{"formula": "Nb8 Se1 Te3", "sg": "I4mm, tetragonal", "xc": "rVV10", "enthalpy of formation [eV atom⁻¹]": -0.30}
{"formula": "Nb2CdC", "sg": "P63/mmc", "xc": "r2SCAN meta-GGA", "enthalpy of formation [eV atom⁻¹]": -0.43}